First-principles data

Compound  Symmetry  Case  Functional  Remark  Electron affinity [eV]  lab value
SZn  P4₂/mnm  (001) face, thickness t = 3.8 Å  PBEsol  -  3.2  SZn (zincblende, F-43m): electron affinity = 3.9 eV
OPb  Pmn2₁  2D sheet, 3 ML  PBE+D3(BJ)  doubtful: the k-points may have missed a band edge, or a crossing of bands  2.6  -
Si3N4  -  (0001) film, about 7 Å thick, with P for the outermost N  LDA  -  4.6  -
wolframite InO₄Ta  P2/c  (001) face, thickness t = 7.8 Å  HSE06@PBE  -  3.5  -
Mg4ZnO5  C2/m  (100) surface, 12.9 Å film  PBEsol  -  4.1  -
ZnGeN2  R3m  (11-20) surface, 9.6 Å film  PBE  -  4.9  -
ordered In₀.₅Ga₀.₅P₀.₅Sb₀.₅  R3m  (112̄0) face, thickness t = 8.6 Å  PBE  -  4.0  -
AlGa₅N₆  P31m  (101̄0) face, thickness t = 4.8 Å  r2SCAN  -  4.0  -
Ba₅P₄  Pnma  (100) face, thickness t = 8.3 Å  PBE  -  1.5  -
MoO₆TiZn  Cm  (010) face, thickness t = 7.3 Å  PBE  -  4.3  -
O₂Ti  P6₂22  (112̄0) face, thickness t = 9.5 Å  PBEsol  -  4.2  O2Ti (rutile, P42/mnm): electron affinity = 4 eV (single crystal, vacuum-reduced n-type, derived using Au work function 4.9 eV, Au Schottky barrier height)
Hg₃S₂Se  Cm  (010) face, thickness t = 12.6 Å  PBEsol  -  5.0  -